When a (0001) slab in vacuum with 3 cation layers cleaved from bulk wurtzite ZnO (space group P6_3mc) (2×2 lateral cell of 36 Å², positive face decorated with OH⁻ and negative face with H⁺, 2 per face per cell) is calculated with r²SCAN+rVV10 (remark: not checked against measurements), the percent change in the distance between cation planes 1 and 2 with respect to the bulk (counting from the positively polarized surface) is 0.8 % and the percent change in the distance between cation planes 2 and 3 with respect to the bulk (counting from the positively polarized surface) is 0.3 %. We ran RPBE-D3//r²SCAN+rVV10 on GaMe3 adsorbed on Si(100)-(2×1), with one H on each dimer atom (coverage 0.85 × 10¹⁴ cm⁻², molecular state) (remark: not checked against measurements; at best metastable, as a reacted form is lower in r2SCAN+rVV10) and found that its energy of adsorption, negative when adsorption is favorable is -0.39 eV.